compound & symmetry & case & method & remark & lowest q = 0 optical phonon frequency ν_opt (minus sign if imaginary) [cm^-1] \\
\hline
monoclinic indium monoselenide & - & biaxial ε_∥ = +3.6%, (001) plane & PBE+D3(BJ) & - & 39.52 \\
PbCdF4 & No. 123 & - & LDA & doubtful & 86.03 \\
Zr2GeSiS2 & No. 115 & biaxial ε_∥ = -0.8%, (001) plane & PBEsol & - & 131.6 \\
Fe4Pd2AlBi & No. 160 & - & PET-OMat-S (machine-learned potential) & - & 74.66 \\
Be4Se3S & No. 215 & - & GFN1-xTB (tight binding) & - & 166.7 \\
SMoO6 & No. 90 & - & LDA & - & -481.6 \\
marcasite-type ruthenium diarsenide & - & external pressure of 4 GPa & r2SCAN & - & 136.7 \\
CoPdGeSi & No. 4 & - & PET-OMat-S (machine-learned potential) & - & 95.47 \\